Simulation summary

optB88-vdW predicts that tetragonal Ag2AuTlTiTe4 (P-42m, No. 111) has a CBM effective mass of 1.21 mₑ.
r2SCAN gives monoclinic ordered Mg0.25Cd0.75S0.75Se0.25 (Pm, No. 6) a CBM effective mass of 0.18 mₑ.
GAM gives Cs2ScAlTe4 (C2) (remark: doubtful) a CBM effective mass of 1.85 mₑ.
TASK gives hexagonal BaPdO3 (P63mc, No. 186) a CBM effective mass of 1.95 mₑ.